MgTi2O4 (Fd-3m), Ni substituting for Ti, 25% Ni
functional: DFT-PBEsol
density of states within about 0.4 eV of the Fermi level: 0.480 states/eV per atom
spin polarisation near the Fermi level: -3.54 %
net spin moment of the cell: 3.01 μB
largest spin moment on one atom: 1.380 μB

AgCl (R3m), S substituting for Cl (site 2 of 3), 1 in 12
functional: DFT-PBEsol
remark: doubtful
net spin moment of the cell: 0.484 μB
largest spin moment on one atom: 0.114 μB

LiTiSi<sub>2</sub>O<sub>6</sub> pyroxene
functional: DFT-HSE06
largest spin moment on one atom: 0.764 μB

(001) Sr<sub>2</sub>Sn surface (Pnma), 10.0 Å thick film
functional: HSEsol
calculated smallest direct gap: 0.476 eV

indium pyrosilicate (Fd-3m)
functional: SevenNet-0 (machine-learned potential)
bulk modulus: 232 GPa

CoCu<sub>3</sub>Ni (Cm)
functional: PET-OMat-S (machine-learned potential)
remark: doubtful: the cell and its end members may not have kept one structure
energy of mixing from Co4Ni and Cu4Ni in the I4/m structure: 98.04 meV/atom

(10-10) Be<sub>3</sub>ZnCd<sub>2</sub>Se<sub>3</sub>Te<sub>3</sub> surface (P31m), 6.1 Å thick film
functional: PBEsol+D3(BJ)
electron affinity: 3.55 eV

Ga<sub>7</sub>Al<sub>3</sub> (P-1), neutral gallium-site vacancy (site 2 of 4), 30-atom supercell, Ga-rich conditions
functional: DFT (LDA)
remark: doubtful: it includes the strain energy of another functional's geometry
formation energy: 0.18 eV

(11-20) TiNbAlN surface (P-6m2), 6.0 Å thick film
functional: DFT-PBEsol
work function: 3.53 eV

zirconium orthogermanate (P4/nbm)
functional: TASK
remark: doubtful
hole mass (harmonic mean over directions): 2.366 m_e

(110) Zn<sub>3</sub>In surface (Cmcm), 9.7 Å thick film
functional: DFT-r2SCAN
work function: 4.03 eV

ZrSnS<sub>3</sub>Te (P3m1)
functional: DFT (LDA)
density of states within about 0.4 eV of the Fermi level: 0.161 states/eV per atom